{"compound": "Ag₄MnSb₂S₆", "space_group": "P2₁/c", "method": "r2SCAN and PBEsol+U", "low-frequency dielectric constant": 17.1}
{"compound": "La₄N₂Te₃", "space_group": "Pnma", "method": "r2SCAN and r2SCAN+rVV10", "low-frequency dielectric constant": 19.8}
{"compound": "CuGaTeSe", "space_group": "Cc", "method": "r2SCAN and r2SCAN+rVV10", "low-frequency dielectric constant": 12.8}
{"compound": "orthorhombic Cr2Mo3O12", "space_group": "Pbcn", "method": "r2SCAN+U and HSE06", "low-frequency dielectric constant": 6.8}
{"compound": "Na₄Mn₂O₅", "space_group": "Fddd", "method": "r2SCAN+U and HSE06", "low-frequency dielectric constant": 7.8}
{"compound": "Ca4BiSbO", "space_group": "I4mm", "method": "r2SCAN and r2SCAN+rVV10", "low-frequency dielectric constant": 19.4}
{"compound": "Ta2O5", "space_group": "C2/m", "method": "r2SCAN and r2SCAN+rVV10", "low-frequency dielectric constant": 43.7, "experiment": "Ta2O5 (phase not stated): static permittivity = 25 (298 K, approximate)"}
{"compound": "tetragonal potassium hydrogen difluoride", "method": "r2SCAN meta-GGA", "low-frequency dielectric constant": 6.1}
{"compound": "Ca₃In₂O₆", "space_group": "Pmc2₁", "method": "r2SCAN meta-GGA", "low-frequency dielectric constant": 15.3}
{"compound": "FeSbO₂F₂", "space_group": "C2/c", "method": "r2SCAN+U and PBEsol+U", "low-frequency dielectric constant": 19.5}
{"compound": "In₂TeS₄", "space_group": "I4/m", "method": "r2SCAN and r2SCAN+rVV10", "low-frequency dielectric constant": 17.1}
{"compound": "C4H6O6Zn", "space_group": "P21/c", "method": "r2SCAN and r2SCAN+rVV10", "low-frequency dielectric constant": 6.3}
{"compound": "BaMgP₂O₇ (barium magnesium pyrophosphate)", "space_group": "P2₁/c", "method": "r2SCAN meta-GGA", "low-frequency dielectric constant": 7.3}
{"compound": "Zn₂Ti₃O₈", "space_group": "C2/m", "method": "r2SCAN meta-GGA", "low-frequency dielectric constant": 60.9}
{"compound": "W2MoSe4S2", "space_group": "P3m1", "method": "r2SCAN and r2SCAN+rVV10", "low-frequency dielectric constant": 11.4}
{"compound": "ZnCrSF₅", "space_group": "P1", "method": "r2SCAN+U and HSE06", "low-frequency dielectric constant": 5.2}